Simulation summary

1. non-polar orthorhombic (Pbcn) Hf0.5Zr0.5O2 with Ti on 6.25% of the cation sites, clamped to the polar phase's (001) plane at -1% biaxial strain, in its own lowest orientation, one quasi-random Hf15Zr15Ti2O64 cell: HSE06 on r2SCAN+rVV10 geometries (remark: not checked against measurements) calculated band-gap energy (counting any defect levels) 5.24 eV
2. polar orthorhombic (Pca21) Hf0.5Zr0.5O2 with Y on 6.25% of the cation sites and compensating vacancies on 1.56% of the O sites, (001) film at +2% biaxial strain, one quasi-random Hf15Zr15Y2O63 cell, uniform polarization reversal through the tetragonal structure: HSE06 on r2SCAN+rVV10 geometries (remark: the tetragonal structure is no minimum here, so the path may pass by others) calculated band-gap energy (at the transition state) 5.31 eV
3. Ca/Hf co-doped zinc-blende AlN (8.33% Ca and 8.33% Hf, as fractions of cation sites), cell and ions relaxed to zero stress, single Al$_{40}$Ca$_4$Hf$_4$N$_{48}$ SQS cell: HSE06 on r2SCAN+rVV10 geometries (remark: this method missed its lab check) calculated band-gap energy (counting any defect levels) 3.11 eV
4. Si-substituted Pca2₁ ZrO$_2$, 6.25% of cation sites, Zr$_{30}$Si$_2$O$_{64}$ SQS (one configuration), (111) film strained biaxially by 0%, collective polarization reversal with role reversal of polar and spacer layers: HSE06 on r2SCAN+rVV10 geometries calculated band-gap energy (at the transition state) 5.55 eV
5. polar orthorhombic (Pca21) ZrO2 with Gd on 3.12% of the cation sites and Nb on 3.12% of the cation sites, stress-free, one quasi-random Zr30GdNbO64 cell: GGA-PBEsol (remark: not checked against measurements; 4f levels left out) calculated band-gap energy (counting any defect levels) 3.15 eV
6. the 180° domain wall on (31-40) in wurtzite AlN, an IDB* with a kink every 3½ cells, whose step moves those kinks, at -2% biaxial strain across the polar axis: HSE06 on r2SCAN+rVV10 geometries (remark: not checked against measurements; small changes of the gap are unreliable) calculated band-gap energy (of a single domain, on the supercell's k-mesh) 6.02 eV, calculated band-gap energy (with the walls, on the supercell's k-mesh) 5.92 eV, VBM energy measured from the VBM of a single domain 0.08 eV, conduction band minimum relative to that of a single domain -0.02 eV
7. polar Pca2₁ ZrO$_2$ containing Mg on 3.12% of cation sites together with compensating O-site vacancies on 1.56% of O sites, Zr$_{31}$MgO$_{63}$ SQS supercell, one configuration, matched to the polar phase's (111) plane at +3% biaxial strain, own lowest-energy orientation: GGA-PBEsol (remark: not checked against measurements; the best-oriented polar phase is strongly distorted) calculated band-gap energy (counting any defect levels) 3.74 eV
8. wurtzite AlN with La on 33.3% of the cation sites, (0001) film at -1% biaxial strain, one quasi-random Al32La16N48 cell: DFT-LDA (remark: the same calculation in HSE06 missed its lab check) calculated band-gap energy (counting any defect levels) 1.80 eV
9. HfO$_2$ (polar orthorhombic, No. 29) doped with In and Nb on 12.5% and 12.5% of the cation sites respectively, cell and ions relaxed to zero stress, single Hf$_{24}$In$_4$Nb$_4$O$_{64}$ SQS cell: GGA-PBEsol (remark: not checked against measurements) calculated band-gap energy (counting any defect levels) 3.05 eV
10. RP-phase Sr$_4$Ti$_3$O$_{10}$, (001) film at +1% biaxial strain, space group Fmm2: GGA-PBEsol (remark: not checked against measurements; its symmetry isn't settled) calculated band-gap energy 1.90 eV
11. wurtzite AlN co-doped with Mg (4.17% of cation sites) and V (2.08% of cation sites), cell and ions relaxed to zero stress, single Al$_{45}$Mg$_2$VN$_{48}$ SQS cell: HSE06 on r2SCAN+rVV10 geometries (remark: this method missed its lab check) calculated band-gap energy (counting any defect levels) 2.82 eV
12. As-doped wurtzite AlN (4.17% anion substitution), relaxed lattice, Al$_{48}$N$_{46}$As$_2$ simulation cell: HSE (remark: this method missed its lab check) calculated band-gap energy (counting any defect levels) 4.37 eV
13. HfO$_2$ (polar orthorhombic, No. 29) doped with Al and Ta on 3.12% and 3.12% of the cation sites respectively, cell and ions relaxed to zero stress, single Hf$_{30}$AlTaO$_{64}$ SQS cell: r2SCAN+rVV10 (remark: not checked against measurements) calculated band-gap energy (counting any defect levels) 4.14 eV
14. polar Pca2₁ ZrO$_2$ containing Ca on 3.12% of cation sites together with compensating O-site vacancies on 1.56% of O sites, (001) film, 0% biaxial strain, one Zr$_{31}$CaO$_{63}$ SQS: HSE06 on r2SCAN+rVV10 geometries (remark: not checked against measurements) calculated band-gap energy (counting any defect levels) 5.02 eV
15. HfO$_2$ (polar orthorhombic, No. 29) doped with In and Nb on 6.25% and 6.25% of the cation sites respectively, unstressed, a single quasi-random Hf$_{28}$In$_2$Nb$_2$O$_{64}$ supercell, uniform P reversal in which polar and spacer layers trade places: HSE06 on r2SCAN+rVV10 geometries calculated band-gap energy (at the transition state) 5.08 eV
16. polar Pca2₁ Hf$_{0.5}$Zr$_{0.5}$O$_2$ containing Lu on 6.25% of cation sites together with compensating O-site vacancies on 1.56% of O sites, (001) film, +2% biaxial strain, one Hf$_{15}$Zr$_{15}$Lu$_2$O$_{63}$ SQS: HSE06 on r2SCAN+rVV10 geometries (remark: not checked against measurements) calculated band-gap energy (counting any defect levels) 4.91 eV
17. aluminum and yttrium co-doped monoclinic Hf$_{0.5}$Zr$_{0.5}$O$_2$ (P21/c) on 3.12% and 3.12% of cation sites respectively, with 1.56% of O sites vacant for charge compensation, cell and ions relaxed to zero stress, single Hf$_{15}$Zr$_{15}$AlYO$_{63}$ SQS cell: HSE (remark: not checked against measurements) calculated band-gap energy (counting any defect levels) 5.39 eV
18. strontium-doped tetragonal Hf$_{0.5}$Zr$_{0.5}$O$_2$ (space group P42/nmc) with Sr on 3.12% of its cation sites and compensating vacancies on 1.56% of its O sites, Zr$_{16}$Hf$_{15}$SrO$_{63}$ SQS supercell, one configuration, matched to the polar phase's (001) plane at -2% biaxial strain, own lowest-energy orientation: HSE06 on r2SCAN+rVV10 geometries (remark: not checked against measurements) calculated band-gap energy (counting any defect levels) 5.68 eV
19. NaCl-type AlN with In substituting 25% of the cations, cell and ions relaxed to zero stress, single Al$_{36}$In$_{12}$N$_{48}$ SQS cell: r²SCAN (remark: the same calculation in HSE06 missed its lab check) calculated band-gap energy (counting any defect levels) 3.68 eV
20. (Mg, Hf)-codoped wurtzite AlN (12.5% and 12.5% of cation sites, respectively) with the dopants ordered into continuous columns parallel to c, relaxed lattice, Al$_{36}$Mg$_6$Hf$_6$N$_{48}$ simulation cell: HSE (remark: this method missed its lab check) calculated band-gap energy (counting any defect levels) 4.72 eV
21. monoclinic HfO$_2$ (P21/c) missing 4.69% of its O atoms, with the resulting vacancies uncompensated, relaxed lattice, Hf$_{32}$O$_{61}$ simulation cell: HSE06 on r2SCAN+rVV10 geometries (remark: not checked against measurements) calculated band-gap energy (counting any defect levels) 1.78 eV
22. baddeleyite-type TiO2 with 5 Zr for Ti in 8 formula units, one quasirandom arrangement, vanishing stress tensor, sp. gr. P1: HSE06 on r2SCAN+rVV10 geometries (remark: not checked against measurements; the baddeleyite-type cell's phonons weren't tested) calculated band-gap energy 4.62 eV
23. wurtzite AlN co-doped with Be (16.7% of cation sites) and Sn (16.7% of cation sites), cell and ions relaxed to zero stress, single Al$_{32}$Be$_8$Sn$_8$N$_{48}$ SQS cell: r²SCAN (remark: the same calculation in HSE06 missed its lab check) calculated band-gap energy (counting any defect levels) 2.39 eV
24. ZrO$_2$ in the monoclinic P21/c phase, epitaxially strained to the (011) plane of the polar phase at +1% biaxial strain, in its own lowest-energy orientation: r2SCAN+rVV10 (remark: not checked against measurements) calculated band-gap energy 4.25 eV
25. anatase TiO2 with 1 La for Ti and 1 Ta for Ti in 8 formula units, lowest arrangement found, stress-free, space group P1: DD-PBE0 on r2SCAN+rVV10 geometries (remark: not checked against measurements) calculated band-gap energy 3.77 eV
26. wurtzite Al$_{0.67}$Sc$_{0.33}$N co-doped with Zn (4.17% of cation sites) and Ti (4.17% of cation sites), cell and ions relaxed to zero stress, single Al$_{28}$Sc$_{16}$Ti$_2$Zn$_2$N$_{48}$ SQS cell: HSE06 on r2SCAN+rVV10 geometries (remark: this method missed its lab check) calculated band-gap energy (counting any defect levels) 3.60 eV
27. Hf$_{0.5}$Zr$_{0.5}$O$_2$:Lu (12.5 cat%) in the monoclinic P21/c phase with compensating V_O on 3.12% of sites, cell and ions relaxed to zero stress, single Hf$_{14}$Zr$_{14}$Lu$_4$O$_{62}$ SQS cell: DFT-LDA (remark: not checked against measurements) calculated band-gap energy (counting any defect levels) 3.50 eV
28. RP-phase Ca$_3$Ti$_2$O$_7$, (001) film at +2% biaxial strain, space group Cmc21: DD-PBE0 on r2SCAN+rVV10 geometries (remark: not checked against measurements) calculated band-gap energy 4.34 eV
29. wurtzite AlN alloyed with In at 33.3% of the cation sites, film orientation (0001), 0% biaxial strain, single quasi-random Al$_{32}$In$_{16}$N$_{48}$ supercell, lowest unconstrained path located for switching 48 formula units: HSE06 on r2SCAN+rVV10 geometries calculated band-gap energy (at the transition state) 2.79 eV
30. wurtzite GaN alloyed with Lu at 8.33% of the cation sites, film orientation (0001), +1% biaxial strain, single quasi-random Ga$_{44}$Lu$_4$N$_{48}$ supercell, lowest unconstrained path located for switching 48 formula units: HSE06 on r2SCAN+rVV10 geometries calculated band-gap energy (at the transition state) 2.91 eV
31. (010)-oriented 180° domain boundary in polar orthorhombic HfO$_2$, space group Pca2_1, Pbca-like wall (tetragonal pattern reversed, polar layers in register), -2% biaxial strain across the polar axis: HSE06 on r2SCAN+rVV10 geometries (remark: not checked against measurements) calculated band-gap energy (of a single domain, on the supercell's k-mesh) 6.11 eV, calculated band-gap energy (with the walls, on the supercell's k-mesh) 6.04 eV, VBM energy measured from the VBM of a single domain -0.02 eV, conduction band minimum relative to that of a single domain -0.09 eV
32. the 180° domain wall on (11-20) in wurtzite BN, the armchair inversion boundary, at -2% biaxial strain across the polar axis: r2SCAN+rVV10 (remark: not checked against measurements; small changes of the gap are unreliable) calculated band-gap energy (of a single domain, on the supercell's k-mesh) 5.50 eV, calculated band-gap energy (with the walls, on the supercell's k-mesh) 5.47 eV, VBM energy measured from the VBM of a single domain -0.03 eV, conduction band minimum relative to that of a single domain -0.05 eV